Calculated properties

Within DFT-r2SCAN, CoIrP$_{4}$ [P2$_{1}$, #4] is found to have a volume of 14.2 Å³ per atom.